DFT results

- triclinic BaAu₂SnSeS₃ in P1, No. 1, conduction-band electrons: HSE06 + SOC S (600 K, doping 1e+18 cm⁻³) -471 uV/K, S (600 K, doping 1e+19 cm⁻³) -278 uV/K, S (600 K, doping 1e+20 cm⁻³) -122 uV/K, S (600 K, doping 1e+21 cm⁻³) -71 uV/K
- hexagonal RbCoCl₃ (rubidium cobalt trichloride) in P6₃/mmc, No. 194, temperature: 300 K: r2SCAN+U+rVV10 frequency below which phonons contribute 50% of κ_L in 100 nm grains 73 cm^-1, frequency below which phonons contribute 90% of κ_L in 100 nm grains 200 cm^-1